DFT results

* Ba₄FeCrO₄(CO₃)₂ (space group P1): r²SCAN+U+rVV10 ρ 5.42 g/cc, E_hull (compound itself excluded from the hull) 52 meV atom⁻¹
* orthorhombic CDA: DD-r²SCANH with spin-orbit coupling Eg^dir − Eg (DD-r2SCANH) 0.00 eV
* Na2Fe(SO4)2·2H2O (space group P-1): r2SCAN ρ 2.83 g/cc, E_hull (compound itself excluded from the hull) 5 meV atom⁻¹, cohesive energy of the solid 4.19 eV per atom
* W₄CrGaB₂ (space group I4/mcm): r2SCAN bulk modulus K 290 GPa
* ScMgPt (space group Fddd): PBE ρ 7.30 g/cc, E_hull (compound itself excluded from the hull) 111 meV atom⁻¹, cohesive energy of the solid 4.49 eV per atom, total density of states (TDOS) at EF 0.84 per eV per atom
* Ta₂Co₂NiSi (space group Cmcm): r2SCAN maximum on-site magnetic moment 0.19 μ_B, saturation magnetization 0.12 T, abs((N_↑ − N_↓)/(N_↑ + N_↓)) at EF 11 %, FM stabilisation energy against the most favourable competing order 1 meV per magnetic atom
* GdPt₈Sn (space group P4/m): PBE maximum on-site magnetic moment 6.91 μ_B, saturation magnetization 0.00 T, abs((N_↑ − N_↓)/(N_↑ + N_↓)) at EF 0.0 %, FM stabilisation energy against the most favourable competing order -1 meV per magnetic atom
* Cu₂CdHfTe₄ (space group P4̄2m): r²SCAN+rVV10 ρ 6.61 g/cc, E_hull (compound itself excluded from the hull) 50 meV atom⁻¹, cohesive energy of the solid 3.78 eV per atom
* CaAu2ZnSi (space group P4/nmm): r2SCAN ρ 9.02 g/cc, cohesive energy of the solid 3.54 eV per atom, total density of states (TDOS) at EF 0.45 per eV per atom
* CdFeF4 (space group I41/amd): r2SCAN maximum on-site magnetic moment 3.58 μ_B, saturation magnetization 0.00 T, FM stabilisation energy against the most favourable competing order -8 meV per magnetic atom
* LaIr3B2 (space group P6/mmm): r2SCAN modulus of elasticity in shear 115 GPa, elastic modulus (E) 299 GPa
* Zr2MnAl3 (space group P63/mmc): r2SCAN maximum on-site magnetic moment 3.49 μ_B, saturation magnetization 0.00 T, abs((N_↑ − N_↓)/(N_↑ + N_↓)) at EF 0.0 %, FM stabilisation energy against the most favourable competing order -91 meV per magnetic atom
* Mg₂ZnWO₆ (space group R3): HSE06 mean atomic volume 11 Å³ per atom
* K₃Fe₄Ni₂As₆ (space group C2/m): r2SCAN maximum on-site magnetic moment 2.73 μ_B, saturation magnetization 0.00 T, abs((N_↑ − N_↓)/(N_↑ + N_↓)) at EF 0.0 %, FM stabilisation energy against the most favourable competing order -199 meV per magnetic atom
* MnPdAu (space group I4mm): r2SCAN ρ 12.60 g/cc, cohesive energy of the solid 3.96 eV per atom, total density of states (TDOS) at EF 0.257 per eV per atom
* potassium sodium hexafluorosilicate (space group P4/nmm): r2SCAN heat of formation -3.4 eV per atom